First-principles data

formula, space group, method, result
Y2CrS4, Pca21, r2SCAN meta-GGA, average volume per atom 21.3 Å^3/atom
tantalum pentafluoride, Cc, r2SCAN+rVV10 shifted to the HSE06 gap, RI (long-wavelength limit) 1.58; high-frequency dielectric constant ε∞ 2.50; n(589 nm) 1.59; long-wavelength Δn 0.082; 589 nm birefringence 0.087; constringence 64
Zr3SnP, Cmcm, r2SCAN meta-GGA, mean interband ε″ (800–2500 nm) 32
Fr2Li2SiO4, P-1, r2SCAN + SOC, SOC-induced valence-band spin splitting 0.00 meV; linear spin-splitting coefficient for holes 0.00 eV Å; conduction-band spin splitting 0.00 meV; spin-splitting parameter α of the conduction band 0.00 eV Å
RbTlI2, R-3m, r2SCAN+rVV10, valence-band hole effective mass within the ab plane 2.9 m_e; hole mass parallel to the c-axis 2.8 m_e
ScGa2AlS6, C2/c, HSE06 hybrid DFT, calculated Eg (direct) 2.55 eV; calculated Eg^SOC 2.31 eV
Y5Rh4Au, P4/mmm, r2SCAN meta-GGA, compression modulus 111 GPa
MnGeO, Imm2, r2SCAN meta-GGA, "free-carrier plasma frequency 4.37 eV; vF,rms 6.97 ×10⁵ m/s; interconnect figure of merit ρλ 19.9 ×10⁻¹⁶ Ω m²; minimum unscreened plasma frequency 1.15 eV; maximum Drude plasma frequency 5.87 eV; ρλ along the most favorable axis 11.5 ×10⁻¹⁶ Ω m²"